Computed values

Q: What does HISS give for a (110) film of Ti5Ru3 (about 9 Å thick, with Mn for the outermost Ru)?
A: The computed energy gap is 0.00 eV.

Q: What does vdW-DF2 give for the (010) Ag2GeS2Te surface in Imm2 (17.8 Å film)?
A: The computed energy gap is 0.16 eV.

Q: What does HSE give for Mo2WPt6Ni3 in Cmmm?
A: The computed energy gap is 0.00 eV.

Q: What does AM05 give for the (10-10) Pt3GeBi5 surface in P31m (22.7 Å film)?
A: The computed energy gap is 0.00 eV.